compound, space group, case, functional, remark, result
YNb2Ga4, I4/mmm, (101) surface, the study of adsorption in HSE06+D4 (starting from r2SCAN's structures), -, energy of adsorption of hydrogen from D4-corrected HSE06 -0.71 eV; energy of adsorption of nitrogen from D4-corrected HSE06 -1.07 eV; HSE06-D4 adsorption energy of H relative to that of N 0.36 eV
rhombohedral Al4C3, "R-3m, #166", (0001) surface, the study of adsorption in HSE06+D4 (starting from r2SCAN's structures), at this coverage, energy of adsorption of hydrogen from D4-corrected HSE06 1.09 eV
CoNbB2, "Pnma, #62", (210) surface, the study of adsorption in HSE06+D4 (starting from r2SCAN's structures), -, energy of adsorption of hydrogen from D4-corrected HSE06 -1.06 eV
ScRh3Sb, I4mm, (001) surface, the study of adsorption in HSE06+D4 (starting from r2SCAN's structures), -, energy of adsorption of hydrogen from D4-corrected HSE06 -1.10 eV
Cd2Pt3, "P4/m, #83", (121) surface, the study of adsorption in HSE06+D4 (starting from r2SCAN's structures), -, energy of adsorption of hydrogen from D4-corrected HSE06 -0.84 eV; E_ads of CO (HSE06+D4) -2.19 eV; ΔΔE_ads(H − CO) with the D4-corrected HSE06 hybrid functional 1.35 eV
InZr2C MAX phase, -, (0001) surface, the study of adsorption in HSE06+D4 (starting from r2SCAN's structures), -, energy of adsorption of hydrogen from D4-corrected HSE06 -1.69 eV
stannite SnCdCu2S4, -, (001) surface, the study of adsorption in HSE06+D4 (starting from r2SCAN's structures), -, energy of adsorption of hydrogen from D4-corrected HSE06 1.00 eV; energy of adsorption of sulfur from D4-corrected HSE06 1.13 eV; HSE06-D4 adsorption energy of H relative to that of S -0.13 eV
Ni2HfB2, "I4/mmm, #139", (112) surface, the study of adsorption in HSE06+D4 (starting from r2SCAN's structures), -, energy of adsorption of hydrogen from D4-corrected HSE06 -0.86 eV; energy of adsorption of sulfur from D4-corrected HSE06 -2.28 eV; HSE06-D4 adsorption energy of H relative to that of S 1.42 eV